1. IGZO in #10, Si replacing Ga complexed with the Ga vacancy, Ga and Zn ordered in rows, charge -1, spin 1/2, about C1 symmetry, nucleus: In with 6 O at 2.09 to 2.29 Å, 4.83 Å from the atom with the most spin: hybrid DFT (HSE06) (remark: this charge is never the stable one; the isotropic part lacks core polarization) isotropic ¹¹⁵In hyperfine coupling a -12.4 MHz, axial ¹¹⁵In hyperfine coupling b (A∥ = a + 2b) 0.41 MHz
2. c-indium(III) oxide, Mg replacing In complexed with the In vacancy, charge -1, spin 1/2, on the In site with 6 O at a mean 2.18 Å and the In site with 6 O at a mean 2.19 Å, about C1 symmetry, nucleus: In with 6 O at 2.14 to 2.42 Å, 3.28 Å from the atom with the most spin: hybrid DFT (HSE06) (remark: the isotropic part lacks core polarization) isotropic ¹¹⁵In hyperfine coupling a -30.6 MHz, axial ¹¹⁵In hyperfine coupling b (A∥ = a + 2b) 0.64 MHz